Task: estimate the GW (G0W0@PBEsol) result for GaVO4 (P-421m).
Answer: calculated band gap 1.9 eV